Computed values

## SrCu2O4 in I4_1/a
SevenNet-0 (machine-learned potential) results
lowest optical phonon at the zone centre (negative if imaginary): 108.7 cm⁻¹

## Hf5Sb4 in P6_3/mcm
MACE-MPA-0 (machine-learned potential) results
lowest optical phonon at the zone centre (negative if imaginary): 41.96 cm⁻¹

## HfMnIr2Co2Al2 in P-4m2
MACE-MPA-0 (machine-learned potential) results
lowest optical phonon at the zone centre (negative if imaginary): 95.08 cm⁻¹

## Ag5Au2 in I4/mmm
MACE-MPA-0 (machine-learned potential) results
lowest optical phonon at the zone centre (negative if imaginary): 37.87 cm⁻¹

## Ir4Al5 in P-1
GGA-PBEsol results
remark: doubtful: it relaxed to a cell whose proportions differ from the given one's by over 8%
lowest optical phonon at the zone centre (negative if imaginary): 78.46 cm⁻¹

## C5H4N2O2 in P2_1/m, at 4 GPa
HSE06+D3(BJ) results
lowest optical phonon at the zone centre (negative if imaginary): 61.89 cm⁻¹

## LiRu3C in Pm-3m
r²SCAN results
lowest optical phonon at the zone centre (negative if imaginary): -105.1 cm⁻¹

## Mg6TiO8 in Fm-3m
CAM-B3LYP results
lowest optical phonon at the zone centre (negative if imaginary): 190.1 cm⁻¹

## In2ZnSnSe4 in I-42m
SevenNet-0 (machine-learned potential) results
lowest optical phonon at the zone centre (negative if imaginary): -35.63 cm⁻¹

## LiAg2TaSe4 in I-4
PET-MAD-S 1.6 (machine-learned potential) results
lowest optical phonon at the zone centre (negative if imaginary): 29.96 cm⁻¹

## Ra4SrTe5 in R-3m
PET-MAD-S 1.6 (machine-learned potential) results
lowest optical phonon at the zone centre (negative if imaginary): 26.49 cm⁻¹

## bixbyite-type ferric oxide
GGA-PBEsol results
remark: doubtful
lowest optical phonon at the zone centre (negative if imaginary): -273.5 cm⁻¹

## WMoS3Se, sheet, +2% uniaxial strain in its plane, at right angles to a shortest lattice vector
HSE results
lowest optical phonon at the zone centre (negative if imaginary): 126.9 cm⁻¹

## C16H10O4S10 in P-1
HSE06+D3(BJ) results
lowest optical phonon at the zone centre (negative if imaginary): 28.38 cm⁻¹

## As2Se3, sheet
LDA results
lowest optical phonon at the zone centre (negative if imaginary): 51.07 cm⁻¹

## Cu4MnTe4 in I-42m
SevenNet-0 (machine-learned potential) results
lowest optical phonon at the zone centre (negative if imaginary): 41.44 cm⁻¹

## Na2IrBr5 in P4/mmm
MACE-MPA-0 (machine-learned potential) results
lowest optical phonon at the zone centre (negative if imaginary): -80.65 cm⁻¹

## tungsten disulfide, sheet, +1% biaxial strain in its plane
PET-OMat-S (machine-learned potential) results
lowest optical phonon at the zone centre (negative if imaginary): 285.9 cm⁻¹

## Ti3Ni4Ge2Si2 in Immm
SevenNet-0 (machine-learned potential) results
lowest optical phonon at the zone centre (negative if imaginary): 63.39 cm⁻¹

## C6H14N4O4Te2 in P-1, at 2 GPa
rVV10 results
lowest optical phonon at the zone centre (negative if imaginary): 51.06 cm⁻¹

## TaVGe in Imma
GGA-PBEsol results
lowest optical phonon at the zone centre (negative if imaginary): 98.53 cm⁻¹

## Ba2ZnSeO6 in Fm-3m
GGA-PBEsol results
lowest optical phonon at the zone centre (negative if imaginary): 132.1 cm⁻¹

## Na6CuS4 in P6_3mc
PET-OMat-S (machine-learned potential) results
lowest optical phonon at the zone centre (negative if imaginary): 61.02 cm⁻¹

## MAX-phase Hf2AlC
HSE results
lowest optical phonon at the zone centre (negative if imaginary): 54.30 cm⁻¹

## Mn2NiSn in P4/mmm
r²SCAN results
lowest optical phonon at the zone centre (negative if imaginary): 93.67 cm⁻¹

## MgCr2TaO6 in R3
CHGNet 0.3.0 (machine-learned potential) results
lowest optical phonon at the zone centre (negative if imaginary): -81.51 cm⁻¹

## La2Ru3CoPb4 in P-4m2
GGA-PBEsol results
lowest optical phonon at the zone centre (negative if imaginary): 29.87 cm⁻¹

## Y2RePt3Si4 in P-4m2
HSE results
lowest optical phonon at the zone centre (negative if imaginary): 65.49 cm⁻¹

## C5H8F4N2O in C2/c, at 2 GPa
PET-OMat-S+D3(BJ) (machine-learned potential) results
lowest optical phonon at the zone centre (negative if imaginary): 55.58 cm⁻¹

## YNiAu4 in F-43m
HSE results
lowest optical phonon at the zone centre (negative if imaginary): -50.71 cm⁻¹

## Zr2CrMnFe2 in Cmcm
PET-OMat-S (machine-learned potential) results
lowest optical phonon at the zone centre (negative if imaginary): 81.03 cm⁻¹

## V6Pt7 in R-3m
PET-OMat-S (machine-learned potential) results
lowest optical phonon at the zone centre (negative if imaginary): -39.61 cm⁻¹